At the r2SCAN+rVV10 level, CdCaSrP₂ (Cmc2₁, No. 36) shows an effective hole mass parallel to a of 0.44 m₀, a hole eff. mass (c direction) of 0.60 m₀ and a hole effective mass along the b axis of 0.73 m₀. According to r²SCAN, Li3Y3SnS8 (R-3m) has a CBM effective mass of 0.34 m₀.